BeGeSb2 (I-42d), (110) surface, 4.1 Å film by r2SCAN+D3(BJ) -> valence band maximum below the vacuum level 5.0 eV
Pt4 Ta1 Zn3 (P4/mmm), gallium substituting for zinc (site 2 of 2), 16.7% Ga-doped by DFT-r2SCAN -> ⟨d_NN⟩ (dopant site, 12-fold coordination) 2.739 angstrom, relative change in mean atomic volume 0.477 %
Al2 C2 Cr3 W1 (P3m1) by PET-OMat-S (machine-learned potential) -> K_0 177 GPa
Cd1 F1 O2 Sb1 (P2₁/m) by DFT (LDA) -> theoretical lowest direct bandgap 2.014 eV